{"compound": "loss of one H atom from adsorbed H2O to the Mo(110) surface, leaving OH* and H*, at a N(CH3)2 precoverage of 4.5 per nm²", "system": "slab cell with a surface area of 1.12 nm²", "method": "r²SCAN+rVV10//rev-vdW-DF2", "remark": "the same calculation in rev-vdW-DF2 missed its lab check on clean surfaces' barriers; the layer rearranges into a higher form than its reference, and a lower one may exist; it binds differently on the clean surface", "difference in gas-referenced transition-state energy between the covered and clean surfaces (covered − clean) [eV]": 0.50}
{"compound": "interstitial C near the interface of nitrided SiO2 on the polar faces of 4H-SiC", "system": "2.2 Å into the amorphous SiO2 from interface 2, the C face, (000-1), of 4H-SiC against nitrided SiO2, bonded to 1 O + 1 Si at charge +2, bonded to 1 O + 2 Si at charge -2", "method": "TASK", "remark": "one site in one model; a metastable level in HSE06; includes a wider rearrangement of the stack; not converged with the cell's size; the same calculation in HSE06 missed its lab check", "Fermi level above the 4H-SiC VBM at which charge states +2 and +1 have equal formation energy [eV]": 1.25}
{"compound": "ordered Hf0.5Zr0.5O2", "space_group": "Pc, #7", "system": "complex of zirconium-site yttrium and hafnium-site scandium, polar orthorhombic phase, Hf and Zr in alternate (001) planes, charge -1, spin 1/2, about C1 symmetry, nucleus: Y with 8 O at 2.15 to 3.07 Å, part of the defect, 2.37 Å from the atom with the most spin", "method": "HSE06", "remark": "this charge is never the stable one", "Voronoi atomic spin population ρ [electrons]": -0.003, "site-projected net spin of s character (PAW sphere) [electrons]": -0.001, "p-orbital spin population in the atom's PAW sphere [electrons]": -0.001, "d contribution to the site's PAW-sphere spin magnetisation [electrons]": -0.004}
{"compound": "amorphous oxide of In and Zn in the atomic ratio 2:1", "system": "O atom (neighbours Zn at 2.04 Å (which has 4 O), In at 2.11 Å (5 O), In at 2.20 Å (6 O), In at 2.57 Å (6 O)), no defects, quench #2, broadening = 1 eV, energy calibrated to expt. ZnO peak", "method": "LAK with a full core hole on r²SCAN geometries", "remark": "not checked against measurements; a learned potential made the glass", "O K-edge absorption intensity at the top of peak 1 of 2 (as a cross section) [Mb]": 0.98, "O K-edge absorption cross section at the 2nd of 2 peaks [Mb]": 0.88}
{"compound": "bixbyite In2O3", "space_group": "Ia-3", "system": "N on O's site next to Zn on In's site, charge +2, spin 1, on the In site with 6 O at a mean 2.19 Å, about C1 symmetry, nucleus: In with 5 O at 2.09 to 2.18 Å, 2.68 Å from the atom with the most spin", "method": "HSE06", "remark": "the isotropic part lacks core polarization", "A_iso(¹¹⁵In) [MHz]": -20.1, "axial component of the ¹¹⁵In hyperfine tensor, (A∥ − a_iso)/2 [MHz]": 4.61}
{"compound": "a bilayer of ZrSSe (Se-Zr-S from the bottom) on GaSe sliding from AbbA BcA to AbbA CaB stacking", "system": "sites lettered from the bottom, anions in capitals, strained to a common lattice", "method": "r²SCAN+rVV10", "remark": "not checked against measurements", "lattice constant a [Å]": 3.742, "isotropic in-plane strain imposed on the GaSe layer [%]": -0.22, "biaxial strain, ZrSSe layer with Se-Zr-S ordering from the bottom [%]": 0.25, "absolute electrostatic potential step across an isolated ZrSSe layer on this lattice [V]": 0.076, "change in the electrostatic potential discontinuity, top-side minus bottom-side vacuum [mV]": 95.1, "2D switchable OOP polarization (half the absolute change in dipole moment per area) [pC/m]": 0.421}
{"compound": "AlP (F-43m) with a substitutional silicon concentration of 1.5×10²¹ cm⁻³ (6.25% of the aluminum sublattice)", "system": "without spin-orbit coupling, periodic arrangement of neutral dopant atoms, undoped bulk r2SCAN cell dimensions", "method": "TASK on r²SCAN geometries", "remark": "the same calculation in HSE06 missed its lab check", "calculated ΔE_g on doping (host-like band edges) [eV]": -0.104}
{"compound": "Ru2Al3", "space_group": "I4/mmm, #139", "system": "V_Ru–S complex, 4 Ru and 5 Al neighbouring S, after migration of one Al from its own sublattice to that of Ru", "method": "r2SCAN", "ħω_min of the three S normal modes (frozen host) [meV]": 41, "ħω_2 of S in the frozen host (ω_1 ≤ ω_2 ≤ ω_3) [meV]": 41, "highest vibrational mode energy ħω of S (host atoms fixed) [meV]": 41}
{"compound": "amorphous In-Ga-Zn-O (In:Ga:Zn = 1:4:1)", "system": "Ga atom (neighbours O at 1.78, 1.86 and 1.89 Å; H at 1.53 Å; nearest metal Zn at 3.21 Å; 1.53 Å from the defect) at an O vacancy holding one H (charge -1; as H on metal; the missing O was bonded to 3 Ga; nearest metals Ga at 1.6 Å, Ga at 1.7 Å, Ga at 2.1 Å, Ga at 3.4 Å and Ga at 3.5 Å)", "method": "HSE06 ΔSCF on r²SCAN geometries", "remark": "not checked against measurements; a learned potential made the glass; metals trap two of the electrons, and in HSE06 such forms are almost never as stable as charge +1; without the cell's charged background, about 0.2 eV higher per unit of positive charge", "Ga 2p core-level binding energy shift relative to the Ga average in the defect-free film [eV]": -0.56}
{"compound": "InAlP2 (P-4m2) with C replacing 6.25% of the P atoms, i.e. 1.4×10²¹ C atoms per cm³", "system": "neutral dopants arranged periodically in an ordered alloy, fixed undoped r2SCAN cell, without spin-orbit interaction", "method": "r2SCAN", "remark": "not checked against measurements", "host-core-aligned shift of the valence band maximum (VBM) with doping [eV]": 0.101, "band-unfolding weight of the VBM state [%]": 98, "fraction of the valence band edge state on carbon [%]": 4.7, "energy shift of the bottom of the conduction band on doping, with the cores of the host atoms lined up [eV]": 0.089, "unfolded spectral weight of the conduction band minimum [%]": 98, "atom-projected weight of C at the conduction band edge E_C [%]": 2.2}
{"compound": "diamond-cubic germanium", "space_group": "Fd-3m, #227", "system": "complex of a substitutional bismuth impurity and a substitutional arsenic impurity, at the measured lattice, charge 0, atom: As with 3 Ge at 2.44 Å, part of the defect", "method": "r2SCAN", "ground-state q_Bader(As) [e]": -0.41}
{"compound": "gold (Au)", "space_group": "Fm-3m, #225", "system": "Zn_Au at the 60° 1/2⟨110⟩ dislocation, dislocation with b = 1/2⟨110⟩ lying along ⟨110⟩ in the (111) slip plane, defect–image distance 8.7 Å along the line", "method": "RPBE on PBEsol geometries", "remark": "the same calculation in r2SCAN missed its lab check in other metals", "binding energy to the dislocation (positive = attractive) [eV]": 0.06}